First-principles data

compound & case & method & remark & desorption rate constant at 200 °C, log10(k/s⁻¹) & desorption rate constant at 300 °C, log10(k/s⁻¹) & desorption rate constant at 400 °C, log10(k/s⁻¹) \\
\hline
Ni(acac)2 adsorbed on Ni/Si-terminated NiSi(111) & acac: acetylacetonate & detailed balance with unit sticking on r2SCAN+rVV10//rev-vdW-DF2 & the same calculation in rev-vdW-DF2 missed its lab check on binding energies; an adsorbed state has a lower form, perhaps behind a barrier & -10.2 & -4.9 & -1.3 \\
CH3CH(CH3)CH3/RuAl(100) (Al-terminated) & - & detailed balance with unit sticking on optB88-vdW//rev-vdW-DF2 & the same calculation in rev-vdW-DF2 missed its lab check on binding energies & 10.7 & 11.4 & 11.8 \\
C2H2 on Al/Co-terminated CoAl(110) & - & detailed balance with unit sticking on RPBE//rev-vdW-DF2 & the same calculation in rev-vdW-DF2 missed its lab check on binding energies & -7.0 & -2.8 & 0.1 \\
SiCl2I2 adsorbed on Si-terminated tetragonal WSi2(112) & - & detailed balance with unit sticking on rev-vdW-DF2 & this method missed its lab check on binding energies; an adsorbate has partly split & -1.2 & 1.8 & 3.8 \\
adsorbed SiO on Ru(10-15) & - & detailed balance with unit sticking on rev-vdW-DF2 & this method missed its lab check on binding energies & -27.2 & -19.6 & -14.2 \\
SiH3OC(CH3)(CHC(CH3)(O))/Ir(111) & - & detailed balance with unit sticking on r2SCAN+rVV10//rev-vdW-DF2 & the same calculation in rev-vdW-DF2 missed its lab check on binding energies; a lower, chelated state may have been missed & -2.4 & 1.2 & 3.8 \\
SiCl3I adsorbed on Si-terminated C49-TiSi2(021) (axes a < c < b) & - & detailed balance with unit sticking on r2SCAN+rVV10//rev-vdW-DF2 & the same calculation in rev-vdW-DF2 missed its lab check on binding energies & 12.7 & 13.3 & 13.7 \\
CH3I* on Si-terminated TiSi(210) (cell axes b < c < a) & - & detailed balance with unit sticking on optB88-vdW//rev-vdW-DF2 & the same calculation in rev-vdW-DF2 missed its lab check on binding energies & 5.6 & 7.2 & 8.3 \\
C2H4/NiSi2(111) (Si-terminated) & - & detailed balance with unit sticking on r2SCAN+rVV10//rev-vdW-DF2 & the same calculation in rev-vdW-DF2 missed its lab check on binding energies & 3.6 & 5.9 & 7.4 \\
cyclo[CH2CH2CH2CHCH] adsorbed on Ni-terminated δ-Ni2Si(100) (axes b < a < c) & - & detailed balance with unit sticking on rev-vdW-DF2 & this method missed its lab check on binding energies & 1.3 & 4.1 & 6.0 \\
AlCp adsorbed on Al-terminated γ-TiAl(110) & - & detailed balance with unit sticking on RPBE//rev-vdW-DF2 & the same calculation in rev-vdW-DF2 missed its lab check on binding energies & 2.1 & 4.5 & 6.1 \\
SiF4 adsorbed on Si-terminated hexagonal MoSi2(10-11) & - & detailed balance with unit sticking on r2SCAN+rVV10//rev-vdW-DF2 & the same calculation in rev-vdW-DF2 missed its lab check on binding energies & 12.6 & 12.8 & 13.0 \\
Cl adatom on Si-terminated NbSi2(10-12) & - & detailed balance with unit sticking on r2SCAN+rVV10//rev-vdW-DF2 & the same calculation in rev-vdW-DF2 missed its lab check on binding energies & -25.7 & -18.7 & -13.8 \\
adsorbed cyclopentadiene (C5H6) on Pt(111) & - & detailed balance with unit sticking on optB88-vdW//rev-vdW-DF2 & the same calculation in rev-vdW-DF2 missed its lab check on binding energies & -4.6 & -0.6 & 2.3 \\
CH3CH2CH2CH3 adsorbed on Mo(110) & - & detailed balance with unit sticking on optB88-vdW//rev-vdW-DF2 & the same calculation in rev-vdW-DF2 missed its lab check on binding energies & 9.8 & 10.8 & 11.4 \\
SiCl3N(CH3)2 adsorbed on Si-terminated TaSi2(10-12) & - & detailed balance with unit sticking on optB88-vdW//rev-vdW-DF2 & the same calculation in rev-vdW-DF2 missed its lab check on binding energies & 9.4 & 10.8 & 11.8 \\
adsorbed CH2NH on W(110) & - & detailed balance with unit sticking on optB88-vdW//rev-vdW-DF2 & the same calculation in rev-vdW-DF2 missed its lab check on binding energies & -10.6 & -5.7 & -2.3 \\
SiCl2F2 on Si-terminated RhSi(011) (MnP prototype, axes b < a < c) & - & detailed balance with unit sticking on rev-vdW-DF2 & this method missed its lab check on binding energies & 12.7 & 13.1 & 13.5 \\
CH3NCH2 adsorbed on Al-terminated Al3Ti(110) & - & detailed balance with unit sticking on rev-vdW-DF2 & this method missed its lab check on binding energies & 4.2 & 6.6 & 8.2 \\
CH2CHNH2 on Al/Ni-terminated NiAl(110) & - & detailed balance with unit sticking on r2SCAN+rVV10//rev-vdW-DF2 & the same calculation in rev-vdW-DF2 missed its lab check on binding energies & 6.9 & 8.8 & 10.1 \\
AlH2Cl on Al/Sc-terminated Al3Sc(111) & - & detailed balance with unit sticking on r2SCAN+rVV10//rev-vdW-DF2 & the same calculation in rev-vdW-DF2 missed its lab check on binding energies; some starts fell apart, so it may be short-lived & -2.8 & 0.6 & 2.9 \\
Co(acac)2 adsorbed on Co/Si-terminated CoSi2(110) & acac: acetylacetonate & detailed balance with unit sticking on optB88-vdW//rev-vdW-DF2 & the same calculation in rev-vdW-DF2 missed its lab check on binding energies & -12.1 & -6.3 & -2.3 \\
SiH4 on the Ru/Si-terminated CsCl-type RuSi(110) surface & - & detailed balance with unit sticking on RPBE//rev-vdW-DF2 & the same calculation in rev-vdW-DF2 missed its lab check on binding energies; some starts fell apart, so it may be short-lived & 6.3 & 7.9 & 9.1 \\
cyclo[CH2CH2CH2CHCH] adsorbed on Sc/Si-terminated ScSi(010) (axes c < a < b) & - & detailed balance with unit sticking on optB88-vdW//rev-vdW-DF2 & the same calculation in rev-vdW-DF2 missed its lab check on binding energies; the program warned about an electronic state & 7.1 & 8.9 & 10.0 \\
CH3Cl* on Si-terminated HfSi(210) (cell axes b < c < a) & - & detailed balance with unit sticking on r2SCAN+rVV10//rev-vdW-DF2 & the same calculation in rev-vdW-DF2 missed its lab check on binding energies & 6.7 & 8.1 & 9.1 \\
Al(dmap)(CH3)2 adsorbed on Cu(111) & dmap: 1-dimethylamino-2-propoxide & detailed balance with unit sticking on r2SCAN+rVV10//rev-vdW-DF2 & the same calculation in rev-vdW-DF2 missed its lab check on binding energies & 5.2 & 7.3 & 8.8 \\
SiH2I2 adsorbed on Si-terminated Mo3Si(110) & - & detailed balance with unit sticking on optB88-vdW//rev-vdW-DF2 & the same calculation in rev-vdW-DF2 missed its lab check on binding energies; some starts fell apart, so it may be short-lived & -0.8 & 2.4 & 4.5 \\
Ta(N(CH3)2)5 adsorbed on the Al-terminated Al3Ta(110) surface & - & detailed balance with unit sticking on optB88-vdW//rev-vdW-DF2 & the same calculation in rev-vdW-DF2 missed its lab check on binding energies & 7.7 & 9.5 & 10.8 \\
AlH2(N(CH3)2)* on mixed Al/Rh-terminated RhAl(110) & - & detailed balance with unit sticking on optB88-vdW//rev-vdW-DF2 & the same calculation in rev-vdW-DF2 missed its lab check on binding energies & -15.4 & -9.9 & -6.1 \\
CH3CCH adspecies on the Si-terminated (011) surface of IrSi (cell axes b < a < c) & - & detailed balance with unit sticking on rev-vdW-DF2 & this method missed its lab check on binding energies & -4.3 & -0.4 & 2.3 \\
adsorbed Al(CH3)ClI on Al-terminated θ-CuAl2(001) & - & detailed balance with unit sticking on RPBE//rev-vdW-DF2 & the same calculation in rev-vdW-DF2 missed its lab check on binding energies & 7.1 & 8.9 & 10.1 \\
adsorbed Al(Me-amd)Cl2 on IrAl(110) with Al/Ir termination & Me-amd: N,N'-dimethylacetamidinate & detailed balance with unit sticking on rev-vdW-DF2 & this method missed its lab check on binding energies & -0.7 & 3.1 & 5.7 \\